1. gaseous SnMe2I, name: iododimethyltin: binary-encounter-Bethe (BEB) theory on Hartree-Fock orbitals with an ωB97M-V threshold (remark: not checked against measurements) total electron-impact ionization cross section at 8 eV 0.0645 Å², total electron-impact ionization cross section at 10 eV 0.523 Å², total electron-impact ionization cross section at 12 eV 1.90 Å², total electron-impact ionization cross section at 15 eV 4.17 Å², total electron-impact ionization cross section at 20 eV 7.95 Å², total electron-impact ionization cross section at 30 eV 12.5 Å²
2. gaseous InMe2(PH3), name: dimethyl(phosphine)indium: binary-encounter-Bethe (BEB) theory on Hartree-Fock orbitals with an ωB97M-V threshold (remark: not checked against measurements) total electron-impact ionization cross section at 8 eV 0.559 Å², total electron-impact ionization cross section at 10 eV 1.19 Å², total electron-impact ionization cross section at 12 eV 2.09 Å², total electron-impact ionization cross section at 15 eV 3.64 Å², total electron-impact ionization cross section at 20 eV 7.18 Å², total electron-impact ionization cross section at 30 eV 11.7 Å²
3. gaseous Si(NMe2)2(OiPr), name: bis(dimethylamido)(isopropoxo)silicon: binary-encounter-Bethe (BEB) theory on Hartree-Fock orbitals with an ωB97M-V threshold (remark: not checked against measurements) total electron-impact ionization cross section at 8 eV 0.255 Å², total electron-impact ionization cross section at 10 eV 0.678 Å², total electron-impact ionization cross section at 12 eV 1.44 Å², total electron-impact ionization cross section at 15 eV 3.33 Å², total electron-impact ionization cross section at 20 eV 8.92 Å², total electron-impact ionization cross section at 30 eV 17.8 Å²
4. gaseous RhCp(SMe2), name: (cyclopentadienyl)(dimethyl sulfide)rhodium: binary-encounter-Bethe (BEB) theory on Hartree-Fock orbitals with an ωB97M-V threshold (remark: not checked against measurements; Hartree-Fock's electronic state may differ from DFT's; a ground state's spin is unsure) total electron-impact ionization cross section at 8 eV 0.548 Å², total electron-impact ionization cross section at 10 eV 1.60 Å², total electron-impact ionization cross section at 12 eV 3.10 Å², total electron-impact ionization cross section at 15 eV 5.76 Å², total electron-impact ionization cross section at 20 eV 11.1 Å², total electron-impact ionization cross section at 30 eV 19.0 Å²